Simulation summary

* baddeleyite-type HfO₂, Lu_Hf–C_O pair, charge +2, at a 3-fold site of O, C1 symmetry: RPBE at r2SCAN's lattice shortest C–O bond length at the defect 1.380 angstrom
* hydroxylated α-Al2O3(0001), with 15.3 bridging OH per nm², C atom (in a molecule with no bond to the surface; bonded to O and 2 C; one of 2 alike) of intact adsorbed acetylacetone (enol), coverage 0.73 per nm²: r2SCAN+rVV10 C–O bond length 1.26 angstrom, shortest C-C bond distance 1.43 angstrom, longest C–C bond 1.49 angstrom, z coordinate relative to the highest non-hydrogen atom of the slab without adsorbate 2.9 angstrom
* bare W(110), C atom (in CO; bonded to O, and to 3 W of the surface) of the adsorbed product of the step W(CO)6 → W(CO)5* + CO*, coverage 0.88 per nm²: r2SCAN+rVV10 (remark: the product may have lower forms) C–O bond length 1.27 angstrom, shortest C–W bond length to the surface 1.95 angstrom, max. C-W bond length (adsorbate-substrate) 2.39 angstrom, z coordinate relative to the highest non-hydrogen atom of the slab without adsorbate 1.4 angstrom
* bare NiAl(110), C atom (bonded to O and Cr, and to Ni of the surface; one of 2 alike) of intact adsorbed Cr(CO)6, coverage 1.08 per nm²: r2SCAN+rVV10 (remark: at best metastable, as a reacted form is lower) C–O bond length 1.24 angstrom, C–Cr bond length 2.09 angstrom, C–Ni bond length to the surface 1.82 angstrom, z coordinate relative to the highest non-hydrogen atom of the slab without adsorbate 1.6 angstrom
* alpha-quartz SiO₂ [P3₂21, trigonal], Mg_Si–C_O pair, charge 0, C1 symmetry: HSE06 at r2SCAN's lattice (remark: the ground state's spin is unsure) length of the defect's C-O bond 1.353 angstrom
* adsorbate-free Ru (0001) facet, C atom (in C6H5CoO; bonded to O and Co, and to 3 Ru of the surface) of reacted CoCp(CO)2 (split into C6H5CoO (on Ru) and CO (on Ru)), coverage 0.99 per nm²: r2SCAN+rVV10 (remark: other products may be lower) C–O bond length 1.24 angstrom, C–Co bond length 1.79 angstrom, shortest C–Ru bond length to the surface 2.14 angstrom, max. C-Ru bond length (adsorbate-substrate) 2.29 angstrom, z coordinate relative to the highest non-hydrogen atom of the slab without adsorbate 1.6 angstrom